We ran r2SCAN on V2Ti (I4/mmm, No. 139) (remark: 47% if the elements aren't told apart) and found that its fractional area of the dominant set of symmetry-equivalent faces on the Wulff polyhedron is 35 %.
When Sn3Te (P4/mmm, No. 123) is calculated with r2SCAN+rVV10 (remark: 59% if the elements aren't told apart), the fractional area of the dominant set of symmetry-equivalent faces on the Wulff polyhedron is 41 %.
We ran r2SCAN on Ti4ScN5 (I4/m, No. 87) (remark: 100% if the elements aren't told apart) and found that its fractional area of the dominant set of symmetry-equivalent faces on the Wulff polyhedron is 66 %.
We ran r2SCAN on Co3Fe3Si2 (R3m, No. 160) (remark: 64% if the elements aren't told apart) and found that its fractional area of the dominant set of symmetry-equivalent faces on the Wulff polyhedron is 32 %.